{"formula": "ordered Sr₀.₅Ca₀.₅IrO₃", "sg": "C2/m, #12", "xc": "r²SCAN", "DOS within ~0.4 eV of EF [states/eV per atom]": 0.317, "spin polarization ratio near the Fermi energy [%]": -32.82, "G_VRH [GPa]": 81.41, "Hill Young's modulus EH [GPa]": 211.3, "maximum site-projected spin moment [Bohr magnetons]": 0.502, "isotropic Poisson ratio (VRH)": 0.298}
{"formula": "AgCuCdSiTe₄", "sg": "I-4, #82", "xc": "r²SCAN", "calculated direct band gap [eV]": 0.617}